First-principles data

* RbZr6O12 (R-3): DFT (PBEsol) D_calc 4.89 g/cc, signed distance to the hull of all other phases (positive above) 132 meV/atom, density of states at the Fermi energy 0.25 per eV per atom
* InAs (Pnnm): r²SCAN+rVV10 D_calc 5.61 g/cc, atomization energy per atom 3.14 eV per atom; vs experiment: InAs (F-43m): cohesive energy 3.1 eV per atom (298 K); InAs (zincblende, F-43m): density 5.67 g/cm³ (300 K)
* CuMnRh4Sr4 (P2/m): r2SCAN meta-GGA D_calc 5.03 g/cc, signed distance to the hull of all other phases (positive above) 66 meV/atom, atomization energy per atom 3.81 eV per atom, density of states at the Fermi energy 0.80 per eV per atom
* CsSc2Hf5N8 (R-3m): r2SCAN meta-GGA D_calc 9.90 g/cc, signed distance to the hull of all other phases (positive above) 47 meV/atom, atomization energy per atom 6.76 eV per atom, density of states at the Fermi energy 0.19 per eV per atom
* YGa3 (P63/mmc): r2SCAN meta-GGA D_calc 6.44 g/cc, signed distance to the hull of all other phases (positive above) 8 meV/atom, density of states at the Fermi energy 0.25 per eV per atom
* AlH3Mo3N8OSi2 (Cm): r²SCAN+D4 D_calc 4.95 g/cc
* Al3SiTi4 (Pmma): r2SCAN meta-GGA D_calc 4.01 g/cc, signed distance to the hull of all other phases (positive above) 96 meV/atom, atomization energy per atom 4.74 eV per atom, density of states at the Fermi energy 0.69 per eV per atom
* NaLa2Lu3 (P-6m2): r2SCAN meta-GGA D_calc 6.88 g/cc, atomization energy per atom 3.60 eV per atom, density of states at the Fermi energy 0.716 per eV per atom
* Cu2GeMgSe4 (I-42m): r²SCAN+rVV10 D_calc 5.02 g/cc, signed distance to the hull of all other phases (positive above) 24 meV/atom, atomization energy per atom 3.68 eV per atom
* CeHfSi2O8 (I-4m2): r2SCAN meta-GGA D_calc 5.95 g/cc, signed distance to the hull of all other phases (positive above) 48 meV/atom, atomization energy per atom 6.90 eV per atom
* Al3InSe8Zn2 (P-4): r²SCAN+rVV10 D_calc 4.62 g/cc, signed distance to the hull of all other phases (positive above) 4 meV/atom, atomization energy per atom 3.69 eV per atom
* Al6Au2Co5 (R-3m): r2SCAN meta-GGA D_calc 8.48 g/cc, signed distance to the hull of all other phases (positive above) 66 meV/atom, atomization energy per atom 4.42 eV per atom, density of states at the Fermi energy 0.26 per eV per atom
* LiY2Sc3Si2Te (I4/mmm): r2SCAN meta-GGA D_calc 4.03 g/cc, atomization energy per atom 4.53 eV per atom, density of states at the Fermi energy 0.492 per eV per atom
* AsIrSe (R-3): r²SCAN+rVV10 D_calc 10.90 g/cc, signed distance to the hull of all other phases (positive above) 62 meV/atom, atomization energy per atom 5.02 eV per atom; vs experiment: AsIrSe (pyrite type, Pa-3): density 10.97 g/cm³ (298 K, X-ray density)
* Se2S (C2): r2SCAN meta-GGA D_calc 3.67 g/cc, signed distance to the hull of all other phases (positive above) 36 meV/atom, atomization energy per atom 2.63 eV per atom
* Cd4HgSe4Te2Zn (Cm): r²SCAN+rVV10 D_calc 6.08 g/cc, signed distance to the hull of all other phases (positive above) 29 meV/atom, atomization energy per atom 2.55 eV per atom